DFT results

r2SCAN+rVV10 predicts that a surface O atom (bonded to 2 Al, and to Ti of the adsorbate; accepting an H bond from O; level with the adsorbate-free surface's top heavy atom) beside the adsorbed product of the step O-H* + O-TiCl3* → (O)2TiCl2* + HCl (earlier: TiCl4 binds at O-H and loses Cl as HCl) on hydroxyl-covered (0001) face of alpha-Al₂O₃ bearing 15.3 bridged OH groups per square nanometre (coverage = 0.73/nm2) (remark: the product may have lower forms) has a minimum bond distance r_min(O–Al) of 1.85 Å, a max. O-Al bond distance of 1.99 Å, a distance from surface O to the bonded Ti atom of the adsorbate of 1.81 Å and a H···acceptor distance of the hydrogen bond accepted from O of 2.25 Å.